## ordered Si0.5Sn0.5 (P3m1), neutral Sn vacancy (site 3 of 4), 32-atom simulation cell, Sn-rich chemical potentials
PBEsol results
defect formation energy: 1.98 eV

## (101)-oriented Ru2CoAl3 surface (P4/mmm), 11.1-Å-thick slab
r2SCAN results
density of states within about 0.2 eV of the Fermi level: 0.657 states/eV per atom

## MgHfBi (I4/mmm), substitutional Cd on the Mg site, x_Cd = 25%
PBEsol results
density of states within about 0.4 eV of the Fermi level: 0.441 states/eV per atom

## BaPtBi3 (Pmn21), (010) surface, 19.6 Å film
vdW-DF3-opt2 results
remark: doubtful: it includes the strain energy of another functional's geometry
surface energy: 0.43 J/m²

## NbMoPt14 (P4/mmm), neutral Pt vacancy (site 4 of 5), 32-atom cell
r²SCAN+SOC results
density of states within about 0.4 eV of the Fermi level: 0.843 states/eV per atom

## Na2ScAgCl6 (R3), neutral Cl interstitial, 30-atom cell
DD-r²SCANH results
calculated widest gap near the Fermi level: 3.638 eV
calculated gap between filled and empty levels: 2.260 eV
net spin moment of the cell: 1 μB
largest spin moment on one atom: 0.376 μB

## Pt2GaSi (P21/m), neutral Si vacancy, 32-atom simulation cell
v2-sregTM results
density of states within about 0.4 eV of the Fermi level: 0.309 states/eV per atom

## Ga3NPSb (Cm), (010) surface, 5.6 Å film
MACE-MPA-0 (machine-learned potential) results
surface energy: 0.48 J/m²